Simulation summary

Calculations on Ag2ZnSiS4 [Pc] with PBEsol+D3 yield a calculated band-gap energy of 1.86 eV. Experiment gives it a band gap of 3.28 eV (monoclinic, direct).
Calculations on mu-Nb6Fe7 [R-3m] with MS1 yield a calculated band-gap energy of 0.00 eV.
Calculations on Na2LiCu3C6 [R32] with hybrid DFT (HSE06) yield a calculated band-gap energy of 2.92 eV.
With HISS, we obtain for Pt5Ni [P4/mmm] (spins alternating (110) planes) a calculated band-gap energy of 0.00 eV.